Sr$_3$Ga$_2$P$_4$ (#15), Ga$_{\mathrm{P}}$ defect, frac. coords [0.12, 0.32, 0.02], Wyckoff symbol 8f by r2SCAN with HSE06 band edges → luminescence band width at 300 K for capture of an electron by the defect with charge 0 0.33 eV
B3 MgTe, I$_{\mathrm{Te}}$ defect by r2SCAN+rVV10 with HSE06 band edges → spectral width of the emission at T = 300 K (h⁺ capture, initial q = 0) 0.48 eV
Al17O21N3 (P1), O vacancy, site 1a at 0.84 0.58 0.82 by r2SCAN with HSE06 band edges (remark: further charges may be stable) → luminescence band width at 300 K for capture of an electron by the defect with charge +1 0.79 eV
beta-RbNdMo$_2$O$_8$, O$_{\mathrm{i}}$ defect by r2SCAN with HSE06 band edges → spectral width of the emission at T = 300 K (h⁺ capture, initial q = -2) 0.63 eV
AlN, P$_{\mathrm{Al}}$ defect by r2SCAN with HSE06 band edges → spectral width of the emission at T = 300 K (h⁺ capture, initial q = -2) 0.61 eV
AgSbF6 (Ia-3), Ni on Sb's site by r2SCAN with HSE06 band edges (remark: further charges may be stable) → spectral width of the emission at T = 300 K (h⁺ capture, initial q = -2) 0.60 eV
trirutile ZnTa$_2$O$_6$, N$_{\mathrm{O}}$ defect, 4f site at (0.31, 0.31, 0) by r2SCAN with HSE06 band edges → luminescence band width at 300 K for capture of an electron by the defect with charge 0 0.74 eV
BiSc(BO$_3$)$_2$ (#148), N$_{\mathrm{O}}$ defect by r2SCAN with HSE06 band edges → luminescence band width at 300 K for capture of an electron by the defect with charge 0 0.74 eV